A neutral Te vacancy (site 2 of 8) in W2TiMoTe8 (P3m1) (36-atom cell, from the pure elements) was studied in HSE06 (remark: doubtful: it includes the strain energy of another functional's geometry), where its defect formation enthalpy ΔH<sub>f</sub> equals 2.49 eV.
Within r²SCAN+rVV10, NbMnZn<sub>2</sub>O<sub>6</sub> (P1) is found to have a hole effective mass (harmonic mean over directions) of 1.300 m₀ and a maximum local spin moment of 3.393 μB.
As measured, MnGa2O4 (cubic, Fd-3m) has an ordered moment of 3.6 μB (for Mn, 4.2 K). manganese gallate (MnGa<sub>2</sub>O<sub>4</sub>) (C2/m) was studied in r²SCAN+rVV10 (remark: not the ground state), where its maximum local spin moment equals 4.370 μB.
Within HSE06, the (11-20) Al<sub>2</sub>B<sub>2</sub>P<sub>3</sub>As surface (P3m1) (5.3 Å thick film) is found to have an E<sub>surf</sub> of 0.58 J m⁻².
A neutral indium-on-scandium antisite in InCuSc (P31m) (supercell of 27 atoms) was studied in r²SCAN, where its mean outward displacement of first-shell atoms from the defect site equals 0.033 Å and its largest displacement magnitude among host-lattice atoms equals 0.149 Å.
Within PBEsol, Cd<sub>3</sub>Pb<sub>4</sub>SeTe<sub>6</sub> (C2/m) is found to have a compression modulus of 50 GPa.
the (010) SrHN surface (Cmcm) (12.6 Å thick film) was studied in TM, where its CBM depth below vacuum equals 1.53 eV.
A manganese dopant on a cobalt site (site 5 of 7) in CuNi<sub>2</sub>Co<sub>7</sub> (P3m1) (3.57% Mn doping) was studied in r²SCAN, where its density of states N(E) averaged over approximately E<sub>F</sub> ± 0.4 eV equals 0.750 states/eV per atom, its spin polarisation in the vicinity of the Fermi level equals -65.22 %, its cell spin magnetic moment equals 56.7 μB and its maximum local spin moment equals 3.299 μB.
Within r²SCAN, a germanium dopant on an arsenic site (next to 3 Al and 1 Ga) in Al<sub>4</sub>GaPAs<sub>4</sub> (Cm) (1 of 20 replaced) is found to have a lattice parameter a of 6.889 Å, a unit-cell parameter b of 19.97 Å, a unit-cell parameter c of 3.975 Å, a ⟨d⟩ from the doped site to its 4 NNs of 2.438 Å and a per-atom volume change ΔV/V<sub>0</sub> of 0.212 %.
Pd<sub>2</sub>BaPSb (Fmmm) was studied in r²SCAN+SOC, where its density of states N(E) averaged over approximately E<sub>F</sub> ± 0.4 eV equals 0.410 states/eV per atom.
Within ωB97X, Se substituting for I (next to 2 Ga, 3 K and 1 Na) in K2NaGaI4 (P2/m) (12.5% Se) is found to have a theoretical energy of the lowest unoccupied state relative to the highest occupied state of 4.838 eV, a cell spin magnetic moment of 1 μB and a maximum local spin moment of 0.312 μB.
InAl<sub>2</sub>PdRh<sub>2</sub>Zr<sub>3</sub> (Amm2) was studied in r²SCAN, where its formation energy equals -0.85 eV per atom.
A neutral Hf-on-Ba antisite in BaHfAs2 (R-3m) (28-atom cell) was studied in r²SCAN, where its mean outward displacement of first-shell atoms from the defect site equals -0.139 Å and its largest displacement magnitude among host-lattice atoms equals 0.148 Å.
A neutral N interstitial in La2Au4Ga3Si (P-4m2) (30-atom cell, from the pure elements) was studied in r²SCAN+SOC (remark: doubtful: it includes the strain energy of another functional's geometry), where its defect formation enthalpy ΔH<sub>f</sub> equals -0.15 eV.
Within r²SCAN, the (100) PbFCl-type terbium oxychloride surface (5.8 Å thick film) (remark: doubtful: the cell isn't fully relaxed) is found to have a total magnetic moment per atom of 2.00 μB per atom.
Within PBEsol, Si2AsNO (P21) is found to have a threshold energy for strong absorption (10 per micrometer) of 2.836 eV, an optical reflectance for 589 nm light of 23.91 %, a real part of the complex refractive index at 589 nm of 2.914, an imaginary part of the refractive index at 589 nm of 0.000, a real part of the complex refractive index at 193 nm of 1.904 and an imaginary part of the refractive index at 193 nm of 1.546.
the (001) cotunnite lead chloride surface (14.9 Å thick film) was studied in HSE06, where its VBM depth below vacuum equals 7.78 eV.
SnSrBaO<sub>4</sub> (Cmc2<sub>1</sub>) was studied in MGGAC, where its m<sub>e</sub>* equals 0.42 m₀.
Within optB88-vdW, a neutral selenium-site vacancy (site 2 of 6) in Ge<sub>8</sub>SSe<sub>6</sub>Te (P1) (32 atoms per supercell, pure elements as reference) (remark: doubtful: it includes the strain energy of another functional's geometry) is found to have a defect formation enthalpy ΔH<sub>f</sub> of 2.33 eV.
The (001) surface of LaZr8 (I4/mmm) (9.0 Å film) was studied in LDA, where its theoretical VBM–CBM gap equals 0.00 eV.
Within PBEsol, a gallium dopant on an indium site (next to 3 Ag and 9 In) in SnIn<sub>4</sub>Ag<sub>3</sub> (P3m1) (1 of 16 replaced) (remark: doubtful) is found to have a density of states N(E) averaged over approximately E<sub>F</sub> ± 0.4 eV of 0.364 states/eV per atom.
Within r²SCAN, the (110) MoYN<sub>3</sub> surface (P2<sub>1</sub>/m) (8.9 Å thick film) is found to have an E<sub>surf</sub> of 0.94 J m⁻².
An aluminum dopant on a ruthenium site in ruthenium diboride (RuB<sub>2</sub>) (Pmmn) (1 of 8 replaced) was studied in LDA (remark: doubtful: it includes the strain energy of another functional's geometry), where its substitution energy E<sub>sub</sub> equals 1.69 eV.
In<sub>2</sub>Al<sub>4</sub>N<sub>5</sub>As (P1) was studied in r²SCAN, where its mass density equals 4.954 g/cm3, its average nearest-neighbor distance equals 1.980 Å, its lattice parameter a equals 5.465 Å, its unit-cell parameter b equals 5.747 Å, its unit-cell parameter c equals 5.893 Å and its average distance from In to its 3 nearest neighbors equals 2.191 Å.